Crystal  Case  Functional  Remark  ΔV_vac relative to the unmodified surface, referenced to the bulk-like potential in the slab interior [eV]
α-MoO3(010) (initially bare) at a coverage of 5.4 HF/nm²  in-plane supercell area: 1.29 nm2  rev-vdW-DF2//r²SCAN+rVV10  a rebuilt layer, which a real surface needn't reach; the slab may be too thin  -0.77